Crystal; Space group; Method; Remark; Net moment [μB per atom]
AgCu2PS4; Pmn21; HSE06; -; 0.00
Ca8Fe5Al3O20 (calcium iron aluminum oxide); P1; r2SCAN+U; -; 0.00
AgMg2AlTe4 (silver magnesium aluminum telluride); I-4; HSE06; -; 0.00
ZrPdSi (zirconium palladium silicide); Pnma; r2SCAN; -; 0.00
Y5CdTe4 (yttrium cadmium telluride); I4/m; r2SCAN+rVV10; -; 0.00
barium gallate; P63; r2SCAN; -; 0.00
Pd5CuBi2 intermetallic; Pmma; r2SCAN; -; 0.00
D024 TiPd3; P63/mmc; r2SCAN; -; 0.00
Ti4TaAl3 intermetallic; P4/mmm; r2SCAN; the magnetic order is undecided; 0.00
LaSc2S4 (lanthanum scandium sulfide); Cmcm; r2SCAN; -; 0.00
Zn3Mo2O9 (zinc molybdenum oxide); P21/m; HSEsol; -; 0.00
Zr4BN2; Cmcm; r2SCAN; -; 0.00
Sr2Ti3O8 (strontium titanium oxide); C2/m; r2SCAN; -; 0.00
Hf6In2N (hafnium indium nitride); Fm-3m; r2SCAN; the magnetic order is undecided; 0.09
KNO3; R3m; rev-vdW-DF2; -; 0.00
ScGeTe4; P-1; r2SCAN+D4; -; 0.00